Computed values

Sb-121 Mossbauer data on orthorhombic MnSbO2(PO4) (Pbcn, no. 60) was studied in r2SCAN, where its δ(Sb) relative to InSb equals 8.43 mm/s, its quadrupolar coupling constant at the Sb nucleus equals 4.67 mm/s, its electric field gradient (EFG) V_zz at antimony nuclei equals -10.6 ×10²¹ V/m² and its asymmetry parameter of the electric field gradient at Sb equals 0.86.
Within r2SCAN, K2SmTbO4 (P2/m) is found to have a hole effective mass along a of 1.7 mₑ, a m_h* (∥ b) of 1.7 mₑ and a m_h* (⊥ ab plane) of 7.0 mₑ.
Within r2SCAN, hexagonal calcium manganese gallium germanide Ca3MnGa3Ge2 (P-62m, no. 189) is found to have a formation energy of -0.51 eV/atom.
Within r2SCAN, tetragonal La-Sc-Hf-Ir compound LaScHfIr2 (I-4m2, no. 119) is found to have an average net Bader charge per La atom of 1.51 e, an average net Bader charge per Sc atom of 1.47 e, an average net Bader charge per Hf atom of 1.37 e and an average net Bader charge per Ir atom of -2.18 e.